DFT results

## reaction Ti(CH3)(NH3)Cp2* → Ti(NH3)Cp2* + CH3* on N/Ti-terminated TiN(100)
harmonic transition-state theory on optB88-vdW//rev-vdW-DF2 results
remark: the same calculation in rev-vdW-DF2 missed its lab check on barriers; only an estimate, as no saddle converged
log10 of the forward rate constant in s⁻¹ (200 °C): 7.7
log10 of the forward rate constant in s⁻¹ (300 °C): 8.6
log10 of the forward rate constant in s⁻¹ (400 °C): 9.3
log10 of the backward rate constant in s⁻¹ (300 °C, per site at unit coverages): 6.3